Computed values

compound & system & functional & remark & result \\
\hline
initially bare rutile GeO2(110), after replacing 5.6 O per nm² by S & 1.07 nm² surface cell & r2SCAN+rVV10 & a rebuilt layer, which a real surface needn't reach; from a provisional projection; sensitive to the slab's thickness & ICOHP_avg,before of retained Ge–O back bonds for surface Ge that ends up bonded to 1 added S -5.70 eV; final-state average ICOHP of the unbroken back bonds to O of surface Ge atoms having 1 added S neighbours -5.59 eV \\
initially bare tetragonal SrTiO3(001), TiO2-ended, after replacing 9.9 O per nm² by 2 F each & 1.21 nm² cell & r2SCAN+rVV10 & a rebuilt layer, which a real surface needn't reach; from a provisional projection; the slab may be too thin & ICOHP_avg,before of retained Ti–O back bonds for surface Ti that ends up bonded to 1 added F -4.80 eV; final-state average ICOHP of the unbroken back bonds to O of surface Ti atoms having 1 added F neighbours -4.80 eV \\
initially pristine MgO (100), with 8.5 O per nm² replaced by S & 1.41 nm² surface cell & r2SCAN+rVV10 & a rebuilt layer, which a real surface needn't reach; from a provisional projection & ICOHP_avg,before of retained Mg–O back bonds for surface Mg that ends up bonded to 2 added S -1.34 eV; final-state average ICOHP of the unbroken back bonds to O of surface Mg atoms having 2 added S neighbours -1.36 eV \\
initially bare α-quartz SiO2(0001), closed by siloxane bridges, after replacing 7.0 O per nm² by S & 1.44 nm² surface cell & r2SCAN+rVV10 & from a provisional projection & average ICOHP of the intact Si–O back bonds before surface modification (lifted surface Si bonded to 3 added S) -9.01 eV; bond-averaged ICOHP after modification between a lifted surface Si bound to 3 added S and the O neighbours to which it is still back-bonded -8.03 eV \\
SnO$_2$(110) (rutile, initially clean) + 2.3 HBr(ads) per nm² & 1.29 nm² surface cell & r2SCAN+rVV10 & from a provisional projection; sensitive to the slab's thickness & ICOHP_avg,before of retained Sn–O back bonds for surface Sn that ends up bonded to 1 added Br -5.00 eV; final-state average ICOHP of the unbroken back bonds to O of surface Sn atoms having 1 added Br neighbours -4.33 eV \\
initially bare rutile TiO2(110), after replacing 7.8 O per nm² by S & 1.15 nm² surface cell & r2SCAN+rVV10 & from a provisional projection; sensitive to the slab's thickness & ICOHP_avg,before of retained Ti–O back bonds for surface Ti that ends up bonded to 2 added S -4.01 eV; final-state average ICOHP of the unbroken back bonds to O of surface Ti atoms having 2 added S neighbours -3.98 eV \\